First-principles data

Crystal	Space group	Case	Functional	Remark	Result
ε-Ni3N	-	dilute Y substitutional on Ni	DFT-r2SCAN	with a chemical potential of 0.0 eV for the replaced atom	heat of solution ΔH_sol from the pure element -0.61 eV
Cd2HgSeS2	Cmc2_1, No. 36	(110) slab, outermost layer HgCdSeS, subsurface Cd2S2, from the bulk band edges	r²SCAN+rVV10	-	ionization potential 5.97 eV